First-principles data

* cubic NdSe (100)/rock-salt HoS (100): r²SCAN+rVV10 W_sep 0.737 J/m2, shortest interatomic distance across the interface 2.96 angstrom, interfacial contact potential 0.241 eV
* N3Y2Zr (space group P-3m1): r2SCAN meta-GGA K_0 200 GPa
* Fm-3m K2Te(111) on Pm-3m BaSnO3(100): r²SCAN+rVV10 W_sep 0.820 J/m2, shortest interatomic distance across the interface 2.64 angstrom, interfacial dipole -1.85 eV
* orthorhombic Ag3Sn (001)/monoclinic Bi2O3 (010): r²SCAN+rVV10 (remark: this method failed a lab check: work of separation) W_sep 0.564 J/m2